Calculated properties

At the rev-vdW-DF2 level, a single Mo atom adsorbed on Mo(321) with 7.2 preadsorbed C atoms per nm² (surface cell area 1.11 nm²) (remark: the surface itself rearranges) shows a shortest bond from adsorbate Mo to surface Mo of 2.60 Å.